DFT results

ordered Ga0.4Al0.6P(100) (space group C2, No. 5), thickness t = 4.3 Å | DFT (PBEsol) | surface energy σ: 1.17 J m⁻²
Ca3VN3(001) (space group Cmcm, No. 63), thickness t = 12.5 Å | DFT (PBEsol) | surface energy σ: 0.92 J m⁻²